Computed values

## SnSSe (Se-Sn-S from the bottom) on ZrS2 bilayer sliding from AbC AcB to AbC BaC stacking, sites lettered from the bottom, anions in capitals, strained to a common lattice
optB86b-vdW results
remark: not checked against measurements
lattice const.: 3.700 Å
change in the electrostatic potential step (top vacuum minus bottom vacuum): -66.4 mV
magnitude of ΔP_2D/2 on switching (out-of-plane dipole per unit area): 0.294 pC/m

## gas-phase dissociative ionization e⁻ + MgCp(NEt2) → MgCp + NEt2⁺ (rearranged) + 2 e⁻
r2SCAN-D4//ωB97X-D3(BJ) results
remark: not checked against measurements
thermodynamic threshold energy at 0 K: 8.03 eV

## surface reaction Al(CH3CH(CH2)CH3)(C5H4C2H5)(ad) → Al(CH3CH(CH2)CH3)(ad) + C5H4C2H5(ad) on Al/Ru-terminated RuAl (110)
harmonic transition-state theory on optB88-vdW//rev-vdW-DF2 results
remark: the same calculation in rev-vdW-DF2 missed its lab check on barriers; an adsorbate's ring lies on the surface, and has nearly left its metal
lg(k_fwd/s⁻¹) at 200 °C: 11.4
lg(k_fwd/s⁻¹) at 300 °C: 11.7
lg(k_fwd/s⁻¹) at 400 °C: 11.9

## cubic Ta [Im-3m], substitutional Ga (Ta site) at the mixed-character 1/2⟨111⟩ dislocation with 71° between line and Burgers vector, Burgers vector 1/2⟨111⟩, line along ⟨111⟩, glide plane (110), one defect per 8.5 Å of line
RPBE on PBEsol geometries results
remark: the same calculation in r2SCAN missed its lab check
defect–dislocation binding energy, positive for attraction: 0.68 eV

## InP [F-43m], ordered alloy with Bi on 1 of 8 P sites, neutral In8P7Bi cell of symmetry F-43m, in shear on (111) along [11-2], other stresses relaxed
r2SCAN results
remark: on a k-mesh that may miss the band edges
calculated bandgap Eg under 31.5% shear deformation (lowest empty minus highest filled level, zero when the guest atom adds free electrons or holes): 0.00 eV
calculated bandgap Eg under 35% shear deformation (lowest empty minus highest filled level, zero when the guest atom adds free electrons or holes): 0.00 eV
calculated bandgap Eg under 38.5% shear deformation (lowest empty minus highest filled level, zero when the guest atom adds free electrons or holes): 0.00 eV
calculated bandgap Eg under 42% shear deformation (lowest empty minus highest filled level, zero when the guest atom adds free electrons or holes): 0.00 eV

## WSe2, recoiling Se atom, 2H polytype, bonded to 3 W, 150-atom cell at 0 K, at r2SCAN+rVV10's lattice, kicked about 3° off the line of one of its bonds, towards that neighbour, 3° from pointing at a bonded neighbour, 46° from the c axis, on a line that passes 0.1 Å from the W atom 2.5 Å ahead, one trajectory after a recoil of 35.7 eV
HSE06 on r2SCAN geometries results
remark: not checked against measurements
stored defect energy after relaxation: 9.62 eV

## near-interface O interstitial in HfSiO4/Si(001), 0.8 Å into the Si from interface 2, the lower (001) face of Si against HfSiO4, bonded to 2 Si at charge 0, bonded to 1 Hf + 1 Si at charge -2
HSE06 results
remark: one site in one model; its depth differs with its charge
net spin magnetic moment in charge state -1: 1 μ_B
nearest-neighbor distance of the O atom, to Si, charge state -1: 1.610 Å
IAO charge of the O atom, charge state -1: -0.88 e
largest Hirshfeld-projected spin on any one atom, an Si atom, charge state -1: 0.50 μ_B

## clean Cu(110), ordered monolayer of the carboxylic acid C13H26O2 (R-COOH → RCOO* + ½ H2, R = dodecyl), 4.46 molecules per nm², 2 per cell
rev-vdW-DF2 results
remark: not checked against measurements; a thicker slab binds a little more weakly
energy of reaction per attached molecule starting from the unfunctionalised substrate and the gas (negative if downhill): -2.09 eV
areal reaction energy ΔE/A (uncoated surface and gas as reference, ΔE < 0 favorable): -9.3 eV/nm²

## amorphous In3GaZn2O8 capped with amorphous HfO2, added F atom (bonded to 2 In at 2.13 to 2.32 Å and 1 Ga at 2.17 Å; 2.8 Å into the amorphous In3GaZn2O8 from the interface) at an O vacancy with added F (charge +1; 2.8 Å into the amorphous In3GaZn2O8 from the interface) in a stack
HSE06 ΔSCF results
remark: atoms' shifts narrowly missed their lab check; one small model of the interface
F 1s photoelectron binding energy Eb (from the a-In3GaZn2O8 valence-band top, scale anchored to one experimental line): 682.95 eV

## MgZnO2 (Pmc2₁) with 6.25% Ga substitution for Mg (1.3×10²¹ cm⁻³), ordered alloy, periodic array of neutral dopants, at the undoped r2SCAN lattice
r2SCAN results
remark: not checked against measurements
mean normal strain (εxx + εyy + εzz)/3 on freeing the cell: 0.166 %
εa, dopant-induced strain along a with the cell relaxed: 0.048 %
εb, dopant-induced strain along b with the cell relaxed: 0.084 %
strain along the c axis if the cell were allowed to relax: 0.365 %
doping-induced linear strain coefficient β (ε = βN): 1.25 Å³
calculated strain-induced band-gap shift (dopant lattice strain only): -0.020 eV

## Ge(100)(2×1) with two Br atoms per dimer (one on each Ge), etch step (*Ge)2(*GeBr)GeBr + HF(g) → (*Ge)2GeBrF + *GeHBr (HF breaking the Ge-Ge dimer bond), 1.28 nm² cell
transition-state theory on HSE06-D3(BJ)//r2SCAN+rVV10 results
remark: r2SCAN+rVV10 missed its lab check on barriers
log10 of the reaction rate per free site in s⁻¹ from the gas phase at 1 Torr and 25 °C: -25.1
log10 of the reaction rate per free site in s⁻¹ from the gas phase at 1 Torr and 250 °C: -13.1
log10 of the reaction rate per free site in s⁻¹ from the gas phase at 1 Torr and 600 °C: -6.6
log10 of the forward rate constant (s⁻¹) at 25 °C, starting from the adsorbed reactant: -17.9

## a-Ga-Zn-O (cation ratio Ga:Zn = 2:1), Ga atom (bonded to 4 O; 3.28 Å from the defect) at an O vacancy with one H 2.8 Å away (charge -1; as H on metal; the missing O was bonded to 2 Ga and 1 Zn; the metals nearest to the vacant site are Ga at 1.5 Å, Ga at 1.5 Å, Zn at 2.6 Å, Ga at 3.5 Å and Zn at 3.5 Å)
LAK on r2SCAN geometries results
remark: such values missed their lab check; a learned potential made the glass; metals trap two of the electrons; the sign means little, as η is near 1
⁷¹Ga quadrupolar coupling constant C_Q: -20.3 MHz

## 2H-MoSe2 [P63/mmc], interstitial Ag
DD-RSH-CAM results
remark: a lower state may be missing; a further charge may be stable; this method missed its lab check
highest stable charge state: 1 e
lowest charge state that is stable: 0.00 e

## monoclinic HfO2, Nb_Hf–N_O, charge -1, spin 1/2, on the O site with 4 Hf at a mean 2.20 Å, about C1 symmetry, nucleus: O with 3 Hf at 2.14 to 2.21 Å and 1 Nb at 2.19 Å, 2.19 Å from the atom with the most spin
r2SCAN on HSE06 geometries results
remark: in a test radical the isotropic part was over 25% off the all-electron value
isotropic ¹⁷O HFCC: -2.67 MHz
¹⁷O anisotropic HFCC A_aniso (A∥ = A_iso + 2A_aniso): -4.31 MHz

## non-crystalline In–Ga–Zn oxide with [In]:[Ga]:[Zn] = 2:3:1, O atom (bonded to 2 Ga and 1 Zn; 2.66 Å from the defect) at an O vacancy with one H 2.0 Å away (charge -1; as H on metal; the missing O was bonded to 1 In and 2 Ga; the metals nearest to the vacant site are In at 1.5 Å, Ga at 2.0 Å, Ga at 2.6 Å, Zn at 3.3 Å and Ga at 3.4 Å)
r2SCAN results
remark: such values missed their lab check; a learned potential made the glass; it may ionize in a larger cell; metals trap two of the electrons, and in HSE06 such forms are almost never as stable as charge +1
¹⁷O quadrupolar coupling constant C_Q: 5.58 MHz
η (EFG): 0.44

## (0001)-cut slab of B4 (wurtzite, P63mc) AlN with 7 cationic layers and vacuum on both sides, 2×2 cell, with 3 × (OH⁻ added on the positive face and H⁺ added on the negative face), doped with 1 Sc for Al per 33 Å² cell, dopants in the outermost cation layer at the polarization's negative face
r2SCAN on r2SCAN+rVV10 geometries results
remark: not checked against measurements; sensitive to the arrangement of H
ΔE_vac(doped) − ΔE_vac(undoped) with ΔE_vac taken as positive minus negative polar face: -0.11 eV

## non-crystalline In–Ga–Zn oxide with [In]:[Ga]:[Zn] = 4:1:1, O atom (bonded to 5 In; 3.20 Å from the defect) at an O vacancy (charge +2; the missing O was bonded to 3 In and 2 Zn; nearest metals In at 2.3 Å, Zn at 2.5 Å, In at 2.5 Å, Zn at 2.5 Å and In at 2.6 Å)
HSE06 on r2SCAN geometries results
remark: such values missed their lab check; a learned potential made the glass; includes a lasting rearrangement of the glass
¹⁷O quadrupolar coupling constant C_Q: 2.73 MHz

## tetragonal CuAl2 [I4/mcm], random substitution of aluminum by germanium, 6.2 per 100 lattice sites, or 9% of the Al sites, atoms at rest, averaged over directions
r2SCAN + Kubo-Greenwood on PBEsol geometries results
residual (zero-temperature) resistivity: 8.9 uOhm cm
concentration-normalised residual resistivity of the defects: 1.4 μΩ cm per % of sites

## non-crystalline In–Ga–Zn oxide with [In]:[Ga]:[Zn] = 2:1:3, O atom (bonded to 1 In, 1 Ga and 2 Zn; 2.69 Å from the defect) at an O vacancy holding two H (charge 0; as two H on metals; the missing O was bonded to 3 In and 1 Zn; nearest metals In at 2.0 Å, Zn at 2.3 Å, In at 2.5 Å, In at 2.5 Å and Zn at 2.6 Å)
r2SCAN results
remark: such values missed their lab check; a learned potential made the glass
¹⁷O quadrupolar coupling constant C_Q: -2.50 MHz
η (EFG): 0.41

## amorphous In-Zn oxide (In:Zn = 1:2), Zn atom (bonded to 4 O; 3.62 Å from the defect) at an O vacancy holding two H (charge +2; as one H on metal and a hydroxyl; the missing O was bonded to 1 In and 3 Zn; nearest metals Zn at 1.9 Å, Zn at 2.0 Å, In at 2.2 Å, Zn at 2.2 Å and Zn at 2.8 Å)
LAK on r2SCAN geometries results
remark: such values missed their lab check; a learned potential made the glass
⁶⁷Zn NQCC (C_Q): -9.8 MHz

## loss of one H atom from adsorbed CH3CH2OH to the Mo(110) surface, leaving CH3CH2O* and H*, at an iodine precoverage of 5.3 atoms per nm², 1.12 nm² cell
harmonic transition-state theory on optB88-vdW//rev-vdW-DF2 results
remark: the same calculation in rev-vdW-DF2 missed its lab check on clean surfaces' barriers; the layer rearranges into a higher form than its reference, and a lower one may exist
lg(k_fwd/s⁻¹) at 200 °C: 8.9
lg(k_fwd/s⁻¹) at 300 °C: 9.6
lg(k_fwd/s⁻¹) at 400 °C: 10.1
log10 of the site-normalized backward rate constant in s⁻¹ at unit coverages, 300 °C: 1.4

## gaseous ICl, name: iodine monochloride
binary-encounter-Bethe (BEB) theory on G0W0 levels//ωB97X-D3(BJ) results
remark: not checked against measurements
total cross section for ionization by electron impact at 12 eV: 0.605 Å²
total cross section for ionization by electron impact at 15 eV: 1.95 Å²
total cross section for ionization by electron impact at 20 eV: 4.21 Å²
total cross section for ionization by electron impact at 30 eV: 6.90 Å²
total cross section for ionization by electron impact at 50 eV: 8.64 Å²
total cross section for ionization by electron impact at 70 eV: 8.68 Å²

## chemisorbed H atom on acac-modified Rh(211) (ligand density 2.2 nm⁻²), 1.78 nm² cell, acac: acetylacetonate
rev-vdW-DF2 results
remark: this method missed its lab check on clean surfaces; the clean surface's cell may differ in width
change in adsorbate binding energy from the clean surface (positive = weakened, negative = strengthened): 0.14 eV

## a-In-Zn-O (cation ratio In:Zn = 1:5), O atom (neighbours Zn at 1.92 Å (which has 4 O), Zn at 2.01 Å (4 O), Zn at 2.07 Å (4 O), Zn at 2.12 Å (5 O)), defect-free, quenched sample 6, 1 eV broadening, energy scale calibrated to ZnO's measured peak
r2SCAN with half a core hole results
remark: not checked against measurements; a learned potential made the glass
cross section at the 1st of 4 maxima in the O K-edge NEXAFS spectrum: 1.31 Mb
X-ray absorption cross-section σ at the 2nd of 4 O K-edge peaks: 0.82 Mb
O K-edge NEXAFS cross section at the 3rd of 4 maxima: 0.52 Mb
maximum cross-section of the 4th of 4 peaks in the O K-edge absorption spectrum: 0.55 Mb

## bare (0001)-oriented β-Si3N4 surface, C atom (bonded to 3 H and N; C-N 1.44 Å; one of 2 alike) of intact adsorbed Ti(NMe2)4, coverage 0.67 per nm²
HSE06 ΔSCF on r2SCAN+rVV10 geometries results
remark: not checked against measurements; the surface is metastable, as it has a lower form; at best metastable, as a reacted form is lower
core-level C 1s binding-energy shift relative to C bonded to 3 H and N in gaseous Ti(NMe2)4, a mean over 8 such atoms: 1.85 eV

## reaction NH* + O* → OH* + N* on Si-terminated CoSi2(111) precovered with 9.9 N per nm², 1.12 nm² cell
rev-vdW-DF2 results
remark: this method missed its lab check on clean surfaces' barriers; the surface itself rearranges; the layer rearranges into a higher form than its reference, and a lower one may exist; an adsorbed state may be short-lived; the program warned about an electronic state; may include a further rebuilding of the surface; a lower minimum lies just before the saddle
barrier height from the separately adsorbed reactants: 0.10 eV

## amorphous In-Ga-Zn oxide (In:Ga:Zn = 2:1:1), In atom (neighbours O at 2.07, 2.14, 2.16 and 2.20 Å; H at 1.80 Å; nearest metal Ga at 3.03 Å; 1.8 Å from the defect) at an O vacancy holding two H (charge 0; as two H on metals; the missing O was bonded to 3 In; nearest metals In at 1.9 Å, In at 2.1 Å, In at 2.3 Å, In at 3.1 Å and Ga at 3.4 Å)
LAK ΔSCF on r2SCAN geometries results
remark: not checked against measurements; a learned potential made the glass
In 3d chemical shift in binding energy, referenced to the average of all In sites in the defect-free film: 0.22 eV

## Ni(CH2CHCH)Cp adsorbed on Al-terminated Ni2Al3(10-11)
optB88-vdW//rev-vdW-DF2 results
remark: the same calculation in rev-vdW-DF2 missed its lab check; some starts fell apart, so it may be short-lived
formation energy with Ni(s), CH4(g) and H2(g) as reference states: 6.56 eV

## α-cristobalite SiO2(101) with 4.9 single silanols per nm², band of the torsion of OH bonded to Si (mixed with the bend of OH bonded to Ta; the higher in wavenumber of 2 such; one mode per cell) at the reacting site before the step Ta-O-H* + HfCl4 → Ta-O-HfCl3* + HCl (earlier: TaCl5 binds at O-H and loses Cl as HCl, then H2O replaces the grafted group's Cl with OH, releasing HCl (four times)), 1.6 nm² cell
PBEsol results
remark: not checked against measurements
surface-normal component of the infrared intensity per cell: 25 km/mol

## layered hexagonal (held flat) Al0.67Sc0.33N with C on 2.08% of the anion sites and O on 2.08% of the anion sites, stress-free, one quasi-random Al32Sc16CN46O cell
r2SCAN+rVV10 results
remark: the same calculation in HSE06 missed its lab check
calculated band-gap energy (counting any defect levels): 1.50 eV

## rearranged bare monoclinic ZrO2(001) after replacement of 5.6 O/nm² with 2 F each, 1.07 nm² cell
r2SCAN+rVV10 results
mean Bader charge before modification of surface Zr bonded to 2 F of the added atoms: 2.61 e
average Bader charge on surface Zr atoms with 2 added F, after surface modification: 2.71 e
average initial length of the Zr–O back bonds left unbroken by the modification, for surface Zr atoms that bond to 2 added F: 2.140 Å
average length of the unbroken Zr–O back bonds after surface modification, for surface Zr atoms with 2 added F attached: 2.124 Å

## wurtzite AlN, Zn_Al–Ge_Al, in its lowest form at each charge
HSE06 results
remark: not checked against measurements
formation energy change ΔE_form at the VBM for defect charge +1 and a -1.5% hydrostatic change in cell volume: 92 meV
formation energy change ΔE_form at the VBM for defect charge +1 and a +1.5% hydrostatic change in cell volume: -92 meV
change in defect formation energy at -2% biaxial strain in the (001) plane for charge state +1, with the Fermi level at the VBM: 90 meV
change in defect formation energy at +2% biaxial strain in the (001) plane for charge state +1, with the Fermi level at the VBM: -66 meV
change in defect formation energy at -1% strain under uniaxial stress along [100] for charge state +1, most favorable orientation, Fermi level at the VBM: 7 meV
change in defect formation energy at +1% strain under uniaxial stress along [100] for charge state +1, most favorable orientation, Fermi level at the VBM: -14 meV